HSE06 hybrid DFT predicts that a (0 0 1) slab of ZrTa4C5 [I4/mmm] (11.2 Å film) (remark: doubtful: it includes the strain energy of another functional's geometry) has a γ_surf of 1.9 J m-2.
HSE06 hybrid DFT predicts that Ga replacing Sn in RbCrSnSe4 [Pm] (1 in 4) has a calculated maximum gap around the Fermi energy of 0.263 eV, a calculated HOMO-LUMO gap of 0.000 eV, a net magnetic moment of the simulation cell (spin only) of 11 μB and a largest single-site spin moment (m_max) of 3.148 μB.
HISS gives a (1 1 1) slab of Sr2Rh [Fm-3m] (8.3 Å film) (remark: doubtful: it includes the strain energy of another functional's geometry) a γ_surf of 0.4 J m-2.
r2SCAN meta-GGA predicts that CoPt4Cu5 [P-1] has a total magnetic moment per atom of 0.3 μ_B/atom.
DFT-LDA gives TiMnTe8 [P422] an electronic density of states near the Fermi level (within about 0.4 eV) of 0.514 states/eV per atom, a spin polarization P close to the Fermi level of 30.82 %, a largest single-site spin moment (m_max) of 3.352 μB and an energy of mixing ΔE_mix (reference states: TiTe4 and MnTe4, both in space group P4/mcc) of 11.94 meV per atom.
HSE06 hybrid DFT gives Sc4CdGa11 [Ama2] (far pair) an electronic density of states near the Fermi level (within about 0.4 eV) of 0.283 states/eV per atom.
r²SCAN+rVV10 predicts that CaNiSi2 [P63/mmc] has a ΔE_f of -0.6 eV/atom.
HSE06 hybrid DFT predicts that Sb replacing P in AgCu2PS4 [Pmn21] (1 in 4) has a substitution energy E_sub of 0.9 eV.